- CaB2C2 in I4/mcm, (001) surface: r2SCAN+rVV10 work function 1.72 eV
- Fe3AlSi2 in P6/mmm, (30-31) surface: r2SCAN work function 4.39 eV
- Nd2Rh4Sn3 (021) in Cmce, #64: r2SCAN work function 3.50 eV
- 1T'-tantalum(IV) telluride (20-1): r2SCAN+D4 work function 4.88 eV
- Fe5Co6Si (123) in Immm, #71: r2SCAN work function 4.87 eV
- TeSe4I in C2/m, (10-1) surface: r2SCAN+rVV10 work function 5.08 eV
- ZrIn in P4/mmm, (101) surface: r2SCAN work function 4.16 eV
- Pd3AgBi in P21/m, (20-1) surface: PBEsol work function 4.67 eV
- Ti6ON (10-11) in P-31c, #163: r2SCAN work function 3.22 eV
- Y3CuO (041) in Cmcm, #63: r2SCAN work function 3.21 eV
- Cu8Al (110) in I4/mmm, #139: r2SCAN work function 4.46 eV
- WMo3 (211) in Fm-3m, #225: r2SCAN work function 4.08 eV